Simulation summary

Task: estimate the WC result for VSi₂ (vanadium disilicide) (#139) (on the lattice of VGe2).
Answer: electronic density of states near the Fermi level (within about 0.2 eV) 0.468 states/eV per atom and average Fermi velocity 4.573 10⁵ m/s

Task: estimate the DFT-LDA result for Y₂Pt₆Al intermetallic (#12) (+1.5% biaxial strain in the (001) plane).
Answer: electronic density of states near the Fermi level (within about 0.2 eV) 0.421 states/eV per atom

Task: estimate the HSE12s result for Sn₅C₄O (#166).
Answer: electronic density of states near the Fermi level (within about 0.2 eV) 0.165 states/eV per atom

Q: What does PBEsol+SOC give for Ta₃Ag intermetallic (#65) (at 8 GPa)?
A: The electronic density of states near the Fermi level (within about 0.2 eV) is 0.775 states/eV per atom and the average Fermi velocity is 4.088 10⁵ m/s.

Q: What does DFT (PBEsol) give for Nb₃TiC₂Sn₂ (#156)?
A: The electronic density of states near the Fermi level (within about 0.2 eV) is 0.530 states/eV per atom, the VRH shear modulus G is 82.95 GPa, the VRH Young's modulus is 212.7 GPa, the second-order elastic constant C11 is 249.5 GPa, the second-order elastic constant C12 is 77.78 GPa and the second-order elastic constant C13 is 142.1 GPa.

Q: What does r2SCAN+rVV10 give for TaZr₂S₂Se₄ (#156)?
A: The electronic density of states near the Fermi level (within about 0.2 eV) is 0.376 states/eV per atom.

Task: estimate the optB86b-vdW result for Co₅NiCu₄ intermetallic (#156).
Answer: electronic density of states near the Fermi level (within about 0.2 eV) 0.925 states/eV per atom, spin polarisation near the Fermi level -62.55 % and largest local magnetic moment (spin contribution) 1.594 μ_B

Task: estimate the WC result for face-centered cubic silver.
Answer: electronic density of states near the Fermi level (within about 0.2 eV) 0.262 states/eV per atom and average Fermi velocity 14.20 10⁵ m/s

Task: estimate the r2SCAN meta-GGA result for Zr₂SiC (#194).
Answer: electronic density of states near the Fermi level (within about 0.2 eV) 0.359 states/eV per atom

Q: What does PBEsol+SOC give for inverse Heusler Mn2CoSi (F-43m)?
A: The electronic density of states near the Fermi level (within about 0.2 eV) is 0.773 states/eV per atom, the largest local magnetic moment (spin contribution) is 2.518 μ_B and the maximum absolute local orbital moment is 0.025 μ_B.

Task: estimate the rMS-RPBEl result for Y₃Co₂Zn₄ intermetallic (#174).
Answer: electronic density of states near the Fermi level (within about 0.2 eV) 0.778 states/eV per atom

Q: What does HISS+SOC give for Ta4Nb2C3 (P3m1)?
A: The electronic density of states near the Fermi level (within about 0.2 eV) is 0.140 states/eV per atom.